Calculations on a bilayer of PtSSe (Se-Pt-S from the bottom) on PtS2 in AbC AbC stacking (sites lettered from the bottom, anions in capitals, strained to a common lattice) with DFT (LDA) (remark: not checked against measurements) yield a calculated band gap Eg of 0.5 eV.
Calculations on a single H adatom on monolayer 1T-ZrS2 with HSE06//r²SCAN+rVV10 (remark: the same calculation in r2SCAN+rVV10 missed its lab check on barriers; the program warned about an electronic state; may depend on the cell and k-mesh) yield a lowest hopping diffusion barrier of 0.695 eV.
With rev-vdW-DF2, we obtain for an ordered monolayer of the alcohol C10H5F17O (R-OH → RO* + H*, R = 1H,1H,2H,2H-perfluorodecyl, H* on a surface anion) on bare MgO(100) surface (coverage 2.84 molecules nm⁻², 1 per surface cell) (remark: this kind of calculation missed its lab check; such tilts were far too large; protons moved, so the layer isn't quite the equation's product) a polar angle of the tail axis measured from the substrate normal of 39 deg.
Calculations on a surface O atom (bonded to 2 Hf, and to Mo of the adsorbate; 0.1 Å below the adsorbate-free surface's top heavy atom) beside intact adsorbed MoF6 on monoclinic HfO2(001) after amination, with bridge-bonded NH2 at 3.8 nm⁻² and bridge-bonded OH at 3.8 nm⁻² (surface coverage 0.95 nm⁻²) with r²SCAN on r²SCAN+rVV10 geometries (remark: the surface is metastable, as it has a lower form; at best metastable, as a reacted form is lower; less sure, as electrons probably drifted into a level that the hole pulls down) yield a QTAIM charge of O in the presence of the core hole, including the hole's charge of -0.74 e.
With PBEsol at r²SCAN's lattice, we obtain for a complex of substitutional P on the Si site and substitutional Sc on the Si site in 4H-silicon carbide (4H structure, charge state 0, defect point group C1) a mean P–C distance (defect P to 2 C neighbours) of 1.778 Å.
Calculations on the band of the C-C stretch of CH bonded to two C and Ru (the lower in wavenumber of 2 such; one mode per cell) at the reacting site before the step O-Ru(C5H5)* + H2O → O-Ru(OH)* + CpH (earlier: RuCp2 binds at O-H and loses Cp as CpH) on α-cristobalite SiO2(101) with 4.9 single silanols per nm² (1.6 nm² cell) with DFT-PBEsol yield a mean internuclear distance r of the bonds taking part in the stretch of 1.440 Å.
With harmonic transition-state theory on RPBE//rev-vdW-DF2, we obtain for *SiH3N(CH3)2 decomposition to *N(CH3)2 + *SiH3 over the Si-terminated (10-12) facet of NbSi2 already covered by 5.2 I adatoms per nm² (1.53 nm² surface supercell) (remark: the layer rearranges into a higher form than its reference, and a lower one may exist; may be too fast, as any rise to the separated fragments isn't counted; further bonds break past the saddle) a base-10 logarithm of the reaction probability per incident gas molecule at 300 °C, if not blocked by the layer of -26.8.
With DFT-r2SCAN, we obtain for interstitially incorporated Ir in amorphous Si2N2O (charge +2, Fermi level at the gap centre, ⟨lowest-energy site⟩ averaged over the simulation cells) (remark: not checked against measurements; a learned potential made the glass; the guest binds to a flaw of the glass in some cells) a heat of solution relative to bulk Ir of 5.86 eV and a solution energy relative to a free iridium atom of -1.24 eV.
Calculations on the gas-phase ligand exchange Cu(dmap)2 + SiH2Cl2 → CuH(dmap) + SiHCl2OCH(CH2N(CH3)2)(CH3) (dmap: 1-dimethylamino-2-propoxide) with ωB97M-V//ωB97X-D3(BJ) (remark: not checked against measurements) yield a doublet-path TS enthalpy at 298 K, elementary step 1 of 2, from separated reactants of -37.6 kJ/mol.
With rev-vdW-DF2, we obtain for interstitial hydrogen just below the silicon-terminated (021) surface of ZrSi2 (c < a < b setting, H coverage 1.6 nm⁻², lowest-energy site at depth ≤ 2.58 Å) a maximum relaxation distance of any host atom of 0.24 Å and a lattice distortion energy of the host of 0.16 eV.
With rev-vdW-DF2, we obtain for an ordered monolayer of the phosphonic acid C6H6F9O3P (R-PO(OH)2 → RPO3H* + H*, R = 1H,1H,2H,2H-perfluorohexyl, H* on a surface anion) on clean monoclinic ZrO2(-111) (remark: not checked against measurements; a small difference, which magnifies errors; at one density or more, protons moved, so the layer isn't quite the equation's product) a ΔE per added molecule (2.25 → 3.38 molecules/nm², ΔE < 0 favorable) of -2.5 eV.
Calculations on the polar Pca2₁ phase of HfO2 with 12.5 cat.% Al and compensating vacancies on 3.12% of O sites ((001) film, 0% biaxial strain, Hf28Al4O62 SQS cell, homogeneous polarization switching via Pbcm with O crossing the cation planes) with r²SCAN+rVV10 (remark: this method missed its lab check; a more distorted form of the stress-free polar phase is lower; real films switch at far lower fields) yield an intrinsic coercive field from max. dE/dP along the path, forward switching of 19.4 MV/cm and an intrinsic Ec from the steepest slope of the path (backward) of 18.4 MV/cm.
With PBEsol on HSE06 geometries, we obtain for Be on C's site next to Be on C's site in C in Fd-3m (charge +1, spin 1/2, about Cs symmetry, nucleus: C with 3 C at 1.50 to 1.57 Å and 1 Be at 1.60 Å, 4.06 Å from the atom with the most spin) an isotropic ¹³C hyperfine coupling constant of 19.6 MHz, a dipolar ¹³C hyperfine coupling constant T (A∥ = a_iso + 2T) of 9.71 MHz and a N↑ − N↓ in the atom's Voronoi cell of 0.073 electrons.
With DFT-r2SCAN, we obtain for an O atom (bonded to 3 In and 1 Zn; 3.36 Å from the defect) at an O vacancy with one H 2.8 Å away (charge -1; as H on metal; the missing O was bonded to 3 In; the metals nearest to the vacant site are In at 1.5 Å, In at 1.9 Å, In at 2.3 Å, In at 2.8 Å and In at 3.4 Å) in non-crystalline In-Zn oxide of metal composition In:Zn = 5:1 (remark: not checked against measurements; a learned potential made the glass; metals trap two of the electrons, and in HSE06 such forms are almost never as stable as charge +1; without the cell's charged background, about 0.2 eV higher per unit of positive charge; with the core hole its sign may differ) an initial-state chemical shift of the O 1s binding energy from its mean in the defect-free film of -0.51 eV and an initial-state ΔBE(O 1s) vs. the same atom without the defect of -0.01 eV.
Calculations on the reaction LaCl3(CO)* + 3 H* (on O) → La vacancy holding 3 H + LaCl3(CO)(g) at a top La atom (originally bonded to 6 O) on bare hexagonal La2O3(0001) (1.20 nm² cell) with r²SCAN+rVV10 (remark: not checked against measurements; a state may be metastable) yield an etch product desorption energy of 5.03 eV.
With r²SCAN+rVV10, we obtain for Ti(NMe2)4 adsorbed on Ge(100)-(2×1), with one H on each dimer atom (non-dissociative adsorption, θ = 0.78 nm⁻²) (remark: not checked against measurements) an adsorption energy E_ads (negative = exothermic) of -0.66 eV.
Calculations on an O atom (bonded to 2 Si at 1.61 to 1.62 Å with an angle of 129°; 4.8 Å from the defect's centre; 6.1 Å into the amorphous SiO2 from the other interface) at interstitial H (charge -1; 5.2 Å into the amorphous SiO2 from the interface) in a stack of monoclinic-phase (001) HfO2 on top of a-SiO2 with r²SCAN ΔSCF on HSE06 geometries (remark: atoms' shifts narrowly missed their lab check; one small model of the interface) yield a XPS binding-energy shift of O 1s from the same atom's defect-free value of -0.53 eV.
With CCSD(T)//ωB97X-D3(BJ), we obtain for the gas-phase dissociation GaCpCl2 → GaCpCl + Cl (remark: not checked against measurements) a bond dissociation energy D_0 of 4.15 eV.
Calculations on an O atom (neighbours Zn at 2.10 Å (which has 4 O), In at 2.19 Å (5 O), Zn at 2.21 Å (5 O), In at 2.30 Å (6 O); 2.35 Å from the defect) at an O vacancy (charge +2; the missing O was bonded to 2 In and 2 Zn; nearest metals Zn at 2.1 Å, In at 2.3 Å, Zn at 2.5 Å, In at 3.0 Å and In at 3.6 Å) in non-crystalline In-Zn oxide of metal composition In:Zn = 1:1 (1 eV broadening applied, energy calibrant: measured ZnO peak) with r²SCAN with a full core hole (remark: such values missed their lab check; a learned potential made the glass; includes a lasting rearrangement of the glass) yield an oxygen K-edge photoabsorption onset (defined by σ reaching 0.25 Mb) of 531.13 eV, an O K-edge XAS centroid (528–548 eV) of 537.85 eV, a photon energy of the 1st of 2 absorption maxima at the oxygen K edge of 532.9 eV and a hν at the 2nd of 2 O K-edge absorption maxima of 539.3 eV.
Calculations on ruthenium in No. 194 ((0001)[2-1-10] shear loading, all other σij = 0) with DFT-r2SCAN (remark: past the first instability in r2SCAN) yield a length of the most stretched Ru–Ru bond at 10.5% shear strain of 2.785 Å, a length of the most stretched Ru–Ru bond at 14% shear strain of 2.847 Å, a length of the most stretched Ru–Ru bond at 15.9% shear strain of 2.883 Å, a length of the most stretched Ru–Ru bond at 17.5% shear strain of 2.915 Å, a length of the most stretched Ru–Ru bond at 18.4% shear strain of 2.933 Å and a length of the most stretched Ru–Ru bond at 19.2% shear strain of 2.952 Å.
With r²SCAN+rVV10, we obtain for a near-interface Ge dangling bond backed by three O, GeO2 on Ge(001) (3.7 Å into the amorphous GeO2 from interface 2, total charge 0, reaction: Ge• + H2O → Ge-OH + H) (remark: one path at one site in one model; the released atom ends up bonded, not free; the reactants have a lower arrangement; not checked against measurements) an initial-state energy, EIS, with the lone neutral dangling bond and H2O in the gas phase as the energy zero of -0.57 eV.
Calculations on Zn on Ti's site in rutile TiO2 in P42/mnm (charge -1, spin 1/2, about Cs symmetry, nucleus: O with 2 Ti at 2.09 Å and 1 Zn at 2.11 Å, with the most spin) with DFT-HSE06 (remark: this charge is never the stable one) yield a Np↑ − Np↓ in the atom's PAW sphere of 0.712 electrons.
Calculations on the reaction PH3(g) → PH2* + H* (dissociative adsorption; PH2 goes to the In atom and H to the As atom) at two bonded surface atoms (bare In and bare As) on clean InAs (110) facet (surface cell area 1.57 nm²) with r²SCAN+rVV10 yield a P-In bond length of the newly formed bond in the product of 2.53 Å and a H-As bond length of the newly formed bond in the product of 1.51 Å.
With r²SCAN on r²SCAN+rVV10 geometries, we obtain for a surface W atom (bonded to 10 W, and to 2 C and Mo of the adsorbate; 0.1 Å above the adsorbate-free surface's top heavy atom) beside intact adsorbed Mo(C6H6)2 on bare W(110) slab (surface coverage 0.88 nm⁻²) (remark: partly dissociated, with a bond stretched by over 18%) a Bader effective charge of tungsten in the ground state of 0.37 e and a QTAIM charge of W in the presence of the core hole, including the hole's charge of -0.23 e.